Simulation summary

Al/Sc-terminated Al3Sc(111) with adsorbed AlH(CH3)2Br was studied in rev-vdW-DF2 (remark: some starts fell apart, so it may be short-lived), where its d_min(Al–Sc), adsorbate Al to surface Sc equals 3.39 Å, its d_min(Br–Sc), adsorbate Br to surface Sc equals 2.79 Å, its d_min(H–Al), adsorbate H to surface Al equals 1.89 Å, its d_min(H–Sc), adsorbate H to surface Sc equals 2.10 Å, its Al-Br bond length of the adsorbed species equals 2.43 Å and its Al-C bond length of the adsorbed species equals 1.96 Å.